Calculated properties

* CaMg8Zn3Te12 (P1): r2SCAN+rVV10 total magnetic moment per atom 0.00 Bohr magnetons per atom
* Ag2CdGeTe3Se (Cm): r2SCAN total magnetic moment per atom 0.00 Bohr magnetons per atom
* NaNb2O4 (Pbcm): r2SCAN (remark: the magnetic order is undecided) total magnetic moment per atom 0.07 Bohr magnetons per atom
* NbGaGe (Fdd2), (010) slab, slab: large: r2SCAN r2SCAN-calculated nitrogen adsorption energy ΔE_N -1.07 eV